Simulation summary

Crystal; Space group; Case; Method; Remark; Result
Ta2MnFe; Fm-3m; (110) surface plane, 6.4 Å film; r2SCAN; -; "mean distance to the nearest neighbour 2.607 Å; distance between the film's outermost nuclei 4.373 Å; shortest distance between two atoms 2.536 Å"
YbHg3; P6_3/mmc; (10-10) surface plane, 11.2 Å film; PBEsol; -; surface energy 0.64 J/m²
Ni3GeSi; P-6m2; (11-20) surface, 5.7 Å film; vdW-DF; -; density of states within about 0.2 eV of the Fermi level 0.566 states/eV per atom
ordered Cd0.75Zn0.25S; R3m; (11-20) surface plane, 10.1 Å film; HSE06; -; electron affinity 3.88 eV
RuOsSe4; P2/m; neutral missing osmium atom, 24-atom cell; r2SCAN; -; "mean outward shift of the defect site's first shell of neighbours 0.036 Å; largest shift of a host atom 0.089 Å"
Sr3Bi2O; Cmcm; -; HSE06; doubtful: it includes the strain energy of another functional's geometry; energy of formation -1.53 eV per atom
Au4Zn3In; Pmma; aluminum substituting for indium, 1 in 4; PBEsol; -; density of states within about 0.4 eV of the Fermi level 0.245 states/eV per atom
Rh3Co4; R-3m; (11-20) surface plane, 5.2 Å film; GAM; -; net moment 1.60 μB per atom